First-principles data

Task: estimate the r²SCAN result for calcium magnesium germanide (CaMgGe$_2$) (Pnma).
Answer: mean atomic volume 22.2 Å³ per atom

Task: estimate the r²SCAN result for Y$_2$ZrIn intermetallic (P4/mmm).
Answer: electric field gradient V$_{zz}$ at Y -2.38 ×10²¹ V/m², (V$_{xx}$ − V$_{yy}$)/V$_{zz}$ at the Y site 0.02, electric field gradient V$_{zz}$ at Zr -4.75 ×10²¹ V/m², (V$_{xx}$ − V$_{yy}$)/V$_{zz}$ at the Zr site 0.00, absolute value of eQV_zz/h at the zirconium nucleus 20.2 MHz and highest pure quadrupole resonance frequency of zirconium 6.06 MHz

Task: estimate the r2SCAN+U shifted to the HSE06 gap result for MnO$_6$Po$_2$ (P2$_1$/c).
Answer: n (λ = 589 nm, E at 15° to c) 2.38, n$_b$(589 nm) 2.45 and real part of the refractive index at 589 nm with the electric field 19° off the a axis 2.53

Q: What does r²SCAN give for La$_6$AuZn intermetallic (I4/mmm)?
A: The resistivity–mean free path product along the worst axis is 143 ×10⁻¹⁶ Ω m².